First-principles data

We ran r2SCAN ΔSCF on r2SCAN+rVV10 geometries on a C atom (in a molecule with no bond to the surface; bonded to 3 H and Si; one of 2 alike) of intact adsorbed SiMe2(NMe2)2 on SiO2(101) (α-cristobalite, single SiOH: 4.9 nm⁻²) (surface concentration Γ = 0.61 nm⁻²) (remark: not checked against measurements) and found that its C 1s core-level shift with respect to C bound to 3 H and Si in gaseous bis(dimethylamino)dimethylsilane is 0.46 eV, its initial-state contribution to the C 1s core-level shift relative to C bonded to 3 H and Si in gas-phase SiMe2(NMe2)2 is 0.93 eV and its relaxation part of the C 1s BE shift with respect to C bonded to 3 H and one Si in gas-phase BDMADMS is -0.47 eV.
We ran r2SCAN ΔSCF on r2SCAN+rVV10 geometries on a C atom (bonded to 3 H and N; one of 8 alike) of intact adsorbed Hf(NMe2)4 on Ru(0001) with one hcp-bound O atom per four top-layer Ru atoms (2×2 periodicity) (surface concentration Γ = 0.99 nm⁻²) (remark: not checked against measurements) and found that its C 1s core-level shift relative to C bonded to 3 H and N in gas-phase Hf(NMe2)4 (adsorbate-free surface's work function added) is -0.79 eV, its initial-state term of the carbon 1s core-level shift (CLS) after adding the adsorbate-free surface's work function, taking carbon bonded to 3 H and N in an isolated Hf[N(CH₃)₂]₄ molecule as zero is 0.99 eV and its final-state (screening) part of the C 1s shift (relative to C bonded to 3 H and N in gaseous Hf(NMe2)4, after adding the adsorbate-free surface's work function) is -1.78 eV.
When a C atom (bonded to H and 2 C, and to Hf of the surface) of intact adsorbed acetylacetone (enol) on bare m-HfO2(-111) surface (surface concentration Γ = 0.76 nm⁻²) is calculated with PBEsol ΔSCF on r2SCAN+rVV10 geometries (remark: not checked against measurements; at best metastable, as a reacted form is lower), the ΔE_B(C 1s) relative to gas-phase acacH (C bonded to H and 2 C) is -0.76 eV.